crystal; space group; case; measured; method; remark; result
tetragonal lead titanate; -; -; a = 3.902, c = 4.156 Å (tetragonal perovskite, single crystal, 298 K, neutron diffraction); r2SCAN meta-GGA; doubtful; "lattice parameter c 4.365 angstrom; closest interatomic contact involving lead 2.496 angstrom"
trigonal MnFe2; P-3m1, #164; (10-10) in-plane biaxial strain of +0.75%; -; DFT (PBE); -; "lattice parameter c 2.449 angstrom; D_calc 8.091 g/cc; average nearest-neighbor distance 2.448 angstrom; minimum first-shell coordination distance d_min of Mn 2.449 angstrom; distance from Mn to its farthest first-shell neighbor 2.464 angstrom; lattice strain perpendicular to the (10-10) planes -0.589 %"
rhombohedral CdCoO2; R-3m, #166; (11-20) in-plane biaxial strain of -1.2%; -; DFT (PBEsol); -; "lattice parameter c 15.91 angstrom; D_calc 7.757 g/cc; average nearest-neighbor distance 2.139 angstrom; minimum first-shell coordination distance d_min of O 2.080 angstrom; distance from O to its farthest first-shell neighbor 2.334 angstrom; lattice strain perpendicular to the (11-20) planes 2.112 %"
CdZn4S5; R3m; -2.4% biaxial strain in the (10-10) plane; -; DFT (PBEsol); -; "lattice parameter c 46.44 angstrom; D_calc 4.492 g/cc; average nearest-neighbor distance 2.311 angstrom; minimum first-shell coordination distance d_min of Zn 2.286 angstrom; distance from Zn to its farthest first-shell neighbor 2.340 angstrom; lattice strain perpendicular to the (10-10) planes 2.278 %"